Calculated properties

* C2H9Cl2NNiO4 (space group P21, monoclinic): r²SCAN+U+rVV10 gap slope with pressure 7.8 meV/GPa, computed gap slope with log volume -0.24 eV, computed least direct gap slope with log volume -1.42 eV, log moment slope with log volume -0.02, hydrostatic bulk modulus 30.6 GPa
* C10H10Ag3N3O12S2 (space group Pc, monoclinic): r²SCAN+rVV10 gap slope with pressure -60.1 meV/GPa, computed gap slope with log volume 1.52 eV, computed least direct gap slope with log volume 1.19 eV, hydrostatic bulk modulus 25.3 GPa
* Cs3BiSe3 (space group P213, cubic): r²SCAN+rVV10 gap slope with pressure -1.6 meV/GPa, computed gap slope with log volume 0.02 eV, computed least direct gap slope with log volume 0.06 eV, hydrostatic bulk modulus 12.3 GPa
* Sc2SnSe4 (space group C2/m, monoclinic): r²SCAN+rVV10 gap slope with pressure -70.6 meV/GPa, computed gap slope with log volume 3.53 eV, computed least direct gap slope with log volume 3.69 eV, hydrostatic bulk modulus 50.0 GPa